DFT results

Calculations on CH3O-covered Al-terminated γ-TiAl(110) (surface cell area 1.37 nm²) with r2SCAN+rVV10//rev-vdW-DF2 (remark: not checked against measurements; the surface itself rearranges; the slab's lower magnetic state isn't used) yield a mean formation energy per adsorbate at 7.3 per nm², referenced to CH4(g), H2O(g) and H2(g) of -0.14 eV.

With transition-state theory on rev-vdW-DF2//r2SCAN+rVV10, we obtain for MoCl5 adsorbed on a full inhibitor layer of aniline (bound by aniline → C6H6N* + ½ H2; 1.9 per nm²) on clean Ru(0001) (1.57 nm² supercell) (remark: not checked against measurements; its electronic state is in doubt; the inhibitors move aside, over an unknown barrier; with estimated vibrations) an Arrhenius activation energy for molecular desorption (400 °C) of 3.78 eV, a log10 of the first-order rate constant for molecular desorption in s⁻¹ at 250 °C of -17.8, a log10 of the first-order rate constant for molecular desorption in s⁻¹ at 400 °C of -9.7 and a log10 of the first-order rate constant for molecular desorption in s⁻¹ at 550 °C of -4.5.

With HSE06 on r2SCAN geometries, we obtain for an extra Li atom in borophosphosilicate glass with three B and two P to 14 Si (charge +1, mean over cells) (remark: not checked against measurements; the glass is a bond-switching model) an overall barrier to travel 10 Å from the most stable position of 1.56 eV.

Calculations on the gas-phase ion-pair formation e⁻ + Mg(SMe)2 → Mg(SMe)⁺ + SMe⁻ + e⁻ with CCSD(T)//ωB97X-D3(BJ) (remark: not checked against measurements) yield a thermodynamic threshold (T = 0 K) of 8.47 eV.